Computed values

At the RPBE against the same mixture relaxed again level, Be2 Se1 Te1 (No. 122) (compare: mixture) shows an E_RPBE(compound) − E_RPBE(competing-phase mixture) of 26 meV/atom. According to DFT-r2SCAN, Br1 Nd1 S1 (No. 14) has an enthalpy of formation of -2.32 eV/atom. According to DFT-r2SCAN, Fe1 N13 Si4 Ti4 W2 (No. 11) has a bulk elastic modulus of 123 GPa. According to DFT-r2SCAN, Co1 Ge1 Ni1 Sb1 Zr2 (No. 160) has a bulk elastic modulus of 144 GPa. According to r2SCAN+rVV10, elpasolite K2LiAlH6 has a density of 1.70 g/cm^3, a formation energy ΔE_cp relative to the most competing phases of -23 meV/atom and an E_coh per atom of 2.50 eV/atom. Experiment gives K2LiAlH6 (R-3m) a density of 1.571 g/cm³. According to DFT-r2SCAN, Ir1 O3 Sr2 (No. 71) has a density of 7.60 g/cm^3, a formation energy ΔE_cp relative to the most competing phases of 97 meV/atom and an E_coh per atom of 5.39 eV/atom. At the DFT-r2SCAN level, CuBSe2 (Pna21) shows a modulus of rigidity (G) of 56 GPa and a Young's modulus of elasticity of 140 GPa. At the DFT-r2SCAN level, Al3 Ge1 N5 Zn1 (No. 1) shows a volume per atom of 10.8 Å³/atom. At the DFT-r2SCAN level, Au1 Li2 Sn1 (No. 216) shows a magnetic moment per atom of 0.00 μB per atom. According to Boltzmann equation in r2SCAN, half-Heusler NbIrGe (temperature: 300) has a mean phonon thermal conductivity at 300 K calculated with the r2SCAN functional of 32.4 W m-1 K-1, a κ_lat along the lowest-conductivity axis (T = 300 K, BTE, r²SCAN) of 32.38 W m-1 K-1, a κ_L anisotropy (max/min) at 300 K from the r²SCAN phonon BTE of 1.00, a r2SCAN BTE mode-averaged phonon linewidth normalized by frequency at 300 K of 0.23 % and a ratio of coherence conductivity κ_c to total lattice thermal conductivity κ_L at 300 K (BTE with the r2SCAN functional) of 0.39 %. According to DFT-PBEsol, Au1 Co1 O2 (No. 166) has a density of 11.09 g/cm^3, a formation energy ΔE_cp relative to the most competing phases of -8 meV/atom and a D(E_F) of 0.10 per eV per atom. At the DFT-r2SCAN level, the Cu1 La1 Pt4 (11-22) surface (No. 187) shows an E_vac − E_F of 4.44 eV.